Calculated properties

MgWB4 in Cmmm, #65 / r2SCAN, for the best-conducting or the mean polarisation / energy of the lowest plasmon for the best-conducting or the mean polarisation 22.12 eV
Hf2CN in R-3m, #166 / r2SCAN, for the best-conducting or the mean polarisation (remark: above a zero of ε1 at 2.31 eV that is too damped to count) / energy of the lowest plasmon for the best-conducting or the mean polarisation 22.17 eV
pašavaite (Pd3Pb2Te2) / r2SCAN+rVV10, for the best-conducting or the mean polarisation (remark: above a zero of ε1 at 0.88 eV that is too damped to count) / energy of the lowest plasmon for the best-conducting or the mean polarisation 13.75 eV
Zr4TiTe4 in I4/m, #87, wavelength: 633, thickness: 10 / r2SCAN, for the best-conducting or the mean polarisation (remark: above a zero of ε1 at 1.75 eV that is too damped to count) / energy of the lowest plasmon for the best-conducting or the mean polarisation 18.71 eV
CaGa3 in I41/amd, #141, wavelength: 633, thickness: 10 / r2SCAN+rVV10, for the best-conducting or the mean polarisation / energy of the lowest plasmon for the best-conducting or the mean polarisation 13.69 eV
LiPd4Al3 in Im-3m, #229 / r2SCAN, for the best-conducting or the mean polarisation (remark: above a zero of ε1 at 2.91 eV that is too damped to count) / energy of the lowest plasmon for the best-conducting or the mean polarisation 17.31 eV
LiHfRh2 in Fm-3m, #225 / r2SCAN, for the best-conducting or the mean polarisation (remark: above a zero of ε1 at 2.29 eV that is too damped to count) / energy of the lowest plasmon for the best-conducting or the mean polarisation 11.08 eV
SrCaInN in Cmcm, #63, wavelength: 1064, thickness: 10 / PBEsol, for the best-conducting or the mean polarisation (remark: above a zero of ε1 at 0.28 eV that is too damped to count) / energy of the lowest plasmon for the best-conducting or the mean polarisation 10.58 eV
CaIn2Te in P4/mmm, #123, wavelength: 633, thickness: 10 / PBEsol, for the best-conducting or the mean polarisation / energy of the lowest plasmon for the best-conducting or the mean polarisation 12.29 eV
SrHgCl in P4/nmm / r2SCAN+rVV10, for the best-conducting or the mean polarisation / energy of the lowest plasmon for the best-conducting or the mean polarisation 4.33 eV
Hf2Al3 in Fdd2, #43 / r2SCAN, for the best-conducting or the mean polarisation / energy of the lowest plasmon for the best-conducting or the mean polarisation 17.15 eV
TiMoTc2 in Fm-3m, #225 / r2SCAN, for the best-conducting or the mean polarisation / energy of the lowest plasmon for the best-conducting or the mean polarisation 10.91 eV
CaAu2 in Imma / r2SCAN+rVV10, for the best-conducting or the mean polarisation / energy of the lowest plasmon for the best-conducting or the mean polarisation 8.24 eV
Ba2GaSiC6 in P-6m2, #187, wavelength: 800, thickness: 10 / PBEsol, for the best-conducting or the mean polarisation / energy of the lowest plasmon for the best-conducting or the mean polarisation 7.94 eV
SrSb3 in Pm-3m, #221, wavelength: 532, thickness: 10 / PBEsol, for the best-conducting or the mean polarisation / energy of the lowest plasmon for the best-conducting or the mean polarisation 13.98 eV
ordered CuSe0.5S0.5 in P-6m2, #187 / r2SCAN, for the best-conducting or the mean polarisation / energy of the lowest plasmon for the best-conducting or the mean polarisation 1.65 eV
RaIrSb in P213, #198, wavelength: 633, thickness: 10 / r2SCAN, for the best-conducting or the mean polarisation / energy of the lowest plasmon for the best-conducting or the mean polarisation 11.81 eV
SrPd2Tl2 in I4/mmm, #139 / r2SCAN, for the best-conducting or the mean polarisation / energy of the lowest plasmon for the best-conducting or the mean polarisation 9.92 eV
Sc4NCl6 in Pbam / r2SCAN+rVV10, for the best-conducting or the mean polarisation / energy of the lowest plasmon for the best-conducting or the mean polarisation 1.62 eV
CaBiI in P4/nmm, #129 / r2SCAN+rVV10, for the best-conducting or the mean polarisation / energy of the lowest plasmon for the best-conducting or the mean polarisation 2.46 eV
KNb3S6 in P21/m, #11, wavelength: 555, thickness: 200 / PBEsol, for the best-conducting or the mean polarisation (remark: above a zero of ε1 at 0.76 eV that is too damped to count) / energy of the lowest plasmon for the best-conducting or the mean polarisation 17.86 eV
ordered W0.8Mo0.2 in I4/m, #87, wavelength: 633, thickness: 10 / r2SCAN, for the best-conducting or the mean polarisation / energy of the lowest plasmon for the best-conducting or the mean polarisation 10.48 eV
LiMg4Au5Ge5 in I-4, #82 / r2SCAN, for the best-conducting or the mean polarisation / energy of the lowest plasmon for the best-conducting or the mean polarisation 2.54 eV
Li2CaHg in Fm-3m / r2SCAN+rVV10, for the best-conducting or the mean polarisation (remark: above a zero of ε1 at 2.78 eV that is too damped to count) / energy of the lowest plasmon for the best-conducting or the mean polarisation 7.04 eV